Calculated properties

r²SCAN+U predicts that the (0001) surface of Ni2Cr2Ge2O9 (space group P-3c1) has a surface energy of 1.4 J/m2.

r2SCAN predicts that a (111) slab of Rh₂Zr₃Y₂ (space group C2/c) has a surface energy of 1.4 J/m2.

r2SCAN gives the (01-15) surface of LiVO3 (space group R3c) a surface energy of 0.8 J/m2.

r2SCAN gives the (3-1-21) surface of AlRe3O12 (space group R3) (remark: perhaps lowered by a distortion) a surface energy of 0.4 J/m2.

r²SCAN+rVV10 gives a (100) slab of ordered ScGa₀.₅Al₀.₅ (space group Fm3̄m) a surface energy of 1.7 J/m2.

r2SCAN gives a (101̄4) slab of NiMgO₂ (space group R3̄m) a surface energy of 1.1 J/m2.

r²SCAN+rVV10 gives the (102) surface of CdIn2SnP4 (space group I-42m) a surface energy of 0.8 J/m2.

r2SCAN gives a (010) slab of orthorhombic TlNO₃ (remark: may be polar) a surface energy of 0.8 J/m2.